{"compound": "Zr2AlSb", "space_group": "Pmn21", "method": "PET-MAD-S 1.6 (machine-learned potential)", "bulk modulus K [GPa]": 107}
{"compound": "HfZr₂CN₂", "space_group": "No. 71", "method": "SevenNet-l3i5 (machine-learned potential)", "bulk modulus K [GPa]": 231}
{"compound": "Co₃Ni₂Si₁₀", "space_group": "No. 12", "method": "MACE-MPA-0 (machine-learned potential)", "bulk modulus K [GPa]": 189}
{"compound": "NiCu₆", "space_group": "No. 12", "method": "MACE-MPA-0 (machine-learned potential)", "bulk modulus K [GPa]": 138}